Calculated properties

Within RPBE, a (100) slab of GaCu in Pnma is found to have an electron work function of 4.1 eV.